formula	symmetry	functional	result
Mg3Rh4Sn	R-3m, no. 166	r2SCAN meta-GGA	plasma frequency 5.40 eV; rms Fermi velocity 7.43 ×10⁵ m/s; resistivity times mean free path 12.9 ×10⁻¹⁶ Ω m²; lowest plasma frequency 5.17 eV; highest plasma frequency 5.52 eV; resistivity times mean free path along best axis 12.4 ×10⁻¹⁶ Ω m²
Nb3B4	Immm	r2SCAN meta-GGA	plasma frequency 5.68 eV; rms Fermi velocity 6.85 ×10⁵ m/s; resistivity times mean free path 10.9 ×10⁻¹⁶ Ω m²; lowest plasma frequency 5.28 eV; highest plasma frequency 6.26 eV; resistivity times mean free path along best axis 8.87 ×10⁻¹⁶ Ω m²
TiRhGa2	Cmcm, no. 63	r2SCAN meta-GGA	plasma frequency 3.87 eV; rms Fermi velocity 4.27 ×10⁵ m/s; resistivity times mean free path 15.6 ×10⁻¹⁶ Ω m²; lowest plasma frequency 2.88 eV; highest plasma frequency 4.62 eV; resistivity times mean free path along best axis 10.8 ×10⁻¹⁶ Ω m²
Zr2Zn2Ga	Cmmm, no. 65	r2SCAN meta-GGA	plasma frequency 3.30 eV; rms Fermi velocity 4.12 ×10⁵ m/s; resistivity times mean free path 19.5 ×10⁻¹⁶ Ω m²; lowest plasma frequency 2.98 eV; highest plasma frequency 3.71 eV; resistivity times mean free path along best axis 15.6 ×10⁻¹⁶ Ω m²
LaYTe2	R3m, no. 160	r2SCAN+rVV10	plasma frequency 1.94 eV; rms Fermi velocity 3.52 ×10⁵ m/s; resistivity times mean free path 48.5 ×10⁻¹⁶ Ω m²; lowest plasma frequency 1.66 eV; highest plasma frequency 2.07 eV; resistivity times mean free path along best axis 44.7 ×10⁻¹⁶ Ω m²
Sc6CP2Se3	C2/m	r2SCAN meta-GGA	plasma frequency 3.49 eV; rms Fermi velocity 4.94 ×10⁵ m/s; resistivity times mean free path 20.9 ×10⁻¹⁶ Ω m²; lowest plasma frequency 2.79 eV; highest plasma frequency 4.04 eV; resistivity times mean free path along best axis 16.4 ×10⁻¹⁶ Ω m²
CaLaAgGa	F-43m, no. 216	r2SCAN meta-GGA	plasma frequency 4.21 eV; rms Fermi velocity 4.95 ×10⁵ m/s; resistivity times mean free path 15.1 ×10⁻¹⁶ Ω m²
Cu5Sn2S7	C2, no. 5	r2SCAN meta-GGA	plasma frequency 2.03 eV; rms Fermi velocity 2.88 ×10⁵ m/s; resistivity times mean free path 36.7 ×10⁻¹⁶ Ω m²; lowest plasma frequency 1.72 eV; highest plasma frequency 2.19 eV; resistivity times mean free path along best axis 31.7 ×10⁻¹⁶ Ω m²